Calculated properties

| crystal | symmetry | case | method | result |
|---|---|---|---|---|
| alpha-antimony(III) telluride | - | +1.6% uniaxial strain parallel to [1-100] | HSE06+D3(BJ) | E(ε) − E(0) 1.932 meV/atom; uniaxial stress (tension positive) 1.140 GPa |
| chalcopyrite zinc germanium arsenide | I-42d | (001) plane strained biaxially by +1.2% | PET-OMAD-S (machine-learned potential) | E(ε) − E(0) 2.092 meV/atom; half-trace of the in-plane stress tensor (compression negative) 1.221 GPa |
| monoclinic Cu2Ga2STe3 | C2 | [100], [010] shear strain component = +1.8% | PET-OMat-S+D3(BJ) (machine-learned potential) | E(ε) − E(0) 0.893 meV/atom; shear stress 0.656 GPa |
| rhombohedral ZnIn2S4 | R3m | +1.5% biaxial strain in the (0001) plane, other dimensions held | optB88-vdW+U | E(ε) − E(0) 4.098 meV/atom; half-trace of the in-plane stress tensor (compression negative) 1.963 GPa |
| Hg3ZnSeTe3 | Pmm2 | +2.4% biaxial strain in the (001) plane, other dimensions held | r2SCAN+D4 | E(ε) − E(0) 10.58 meV/atom; half-trace of the in-plane stress tensor (compression negative) 2.100 GPa |
| tetragonal Ga3NAs2 | I-4m2 | (001) plane strained biaxially by +0.5% | PET-OMat-S (machine-learned potential) | E(ε) − E(0) 0.413 meV/atom; half-trace of the in-plane stress tensor (compression negative) 0.690 GPa |
| trigonal In5AlAs3Bi3 | P3m1 | ε = -3% along [11-20], all other strain components zero | PET-OMat-S+D3(BJ) (machine-learned potential) | E(ε) − E(0) 6.375 meV/atom; uniaxial stress (tension positive) -2.140 GPa |
| ZnSe | P3m1 | +3% biaxial strain in the (0001) plane, other dimensions held | r2SCAN | E(ε) − E(0) 18.68 meV/atom; half-trace of the in-plane stress tensor (compression negative) 4.095 GPa |